Calculated properties

PET-MAD-S 1.6 (machine-learned potential) run on BaCa₂PAs [No. 99] finished: elastic constant C44 = 15.34 GPa, Poisson's ratio (Hill average) = 0.256